First-principles data

crystal  space group  system  theory  result
CsCl-type ruthenium monoaluminide  -  (110) biaxial strain, ε∥ = +1.5%, ε⊥ = 0  PET-MAD-S 1.6 (machine-learned potential)  lowest Γ-point phonon frequency excluding acoustic modes (imaginary reported as negative) 290.3 cm⁻¹
WMoTi6Ge4  C2/m, #12  -  PET-OMat-S (machine-learned potential)  lowest Γ-point phonon frequency excluding acoustic modes (imaginary reported as negative) 94.50 cm⁻¹
HgCd5Se4Te2  P3m1, #156  -  GGA-PBEsol  lowest Γ-point phonon frequency excluding acoustic modes (imaginary reported as negative) 18.10 cm⁻¹; direction-averaged lattice contribution to the thermal conductivity at 300 K 2.116 W/(m·K); phonon thermal conductivity κph in the plane normal to c at 300 K 2.260 W/(m·K); mean κ_lat of the monoisotopic crystal at T = 300 K 2.137 W/(m·K)
Al5In2P7  R3m, #160  -  GGA-PBEsol  lowest Γ-point phonon frequency excluding acoustic modes (imaginary reported as negative) 37.26 cm⁻¹; average electronic part of the relative permittivity 8.933; direction-averaged lattice contribution to the thermal conductivity at 300 K 26.50 W/(m·K); phonon thermal conductivity κph in the plane normal to c at 300 K 33.46 W/(m·K); lattice thermal conductivity parallel to c (300 K) 12.57 W/(m·K); mean κ_lat of the monoisotopic crystal at T = 300 K 26.54 W/(m·K)
AgGeBi  P3m1, #156  -  GGA-PBEsol  lowest Γ-point phonon frequency excluding acoustic modes (imaginary reported as negative) 47.73 cm⁻¹
Mg3WN3  Cmcm  -  r²SCAN  lowest Γ-point phonon frequency excluding acoustic modes (imaginary reported as negative) 109.3 cm⁻¹
AlCuNi2  P4/mmm, #123  -  PET-OMat-S (machine-learned potential)  lowest Γ-point phonon frequency excluding acoustic modes (imaginary reported as negative) 174.5 cm⁻¹
SnGe5  Imm2, #44  biaxially strained by +1.5% in the (010) plane  GGA-PBEsol  lowest Γ-point phonon frequency excluding acoustic modes (imaginary reported as negative) 60.30 cm⁻¹
WTaSe3S  Pm, #6  -  rVV10  lowest Γ-point phonon frequency excluding acoustic modes (imaginary reported as negative) 61.45 cm⁻¹
InPt2Mg  I4/mmm, #139  biaxially strained by +1.5% in the (001) plane  GGA-PBEsol  lowest Γ-point phonon frequency excluding acoustic modes (imaginary reported as negative) 78.16 cm⁻¹
Mg2CdO3  P-3m1  +1.6% biaxial strain in the (10-10) plane  GGA-PBEsol  lowest Γ-point phonon frequency excluding acoustic modes (imaginary reported as negative) 117.9 cm⁻¹; direction-averaged lattice contribution to the thermal conductivity at 300 K 7.609 W/(m·K); phonon thermal conductivity κph in the plane normal to c at 300 K 8.626 W/(m·K); mean κ_lat of the monoisotopic crystal at T = 300 K 7.788 W/(m·K)
GaCuI4  I-4, #82  at 0.5 gigapascals  HSE  lowest Γ-point phonon frequency excluding acoustic modes (imaginary reported as negative) 36.76 cm⁻¹
Ba2ScO3F  P4/nmm  -  r²SCAN  lowest Γ-point phonon frequency excluding acoustic modes (imaginary reported as negative) 45.17 cm⁻¹; average electronic part of the relative permittivity 3.620; n∞ (orientational average) 1.903; linear birefringence (e-ray index minus o-ray index) -0.050
SrSbAsO6  P312  -  optPBE-vdW  lowest Γ-point phonon frequency excluding acoustic modes (imaginary reported as negative) 127.3 cm⁻¹
TiAg2ZnS4  I-4, #82  -  MACE-MPA-0 (machine-learned potential)  lowest Γ-point phonon frequency excluding acoustic modes (imaginary reported as negative) 46.96 cm⁻¹
AlGa2ScN4  Cmmm, #65  -  PET-MAD-S 1.6 (machine-learned potential)  lowest Γ-point phonon frequency excluding acoustic modes (imaginary reported as negative) 146.0 cm⁻¹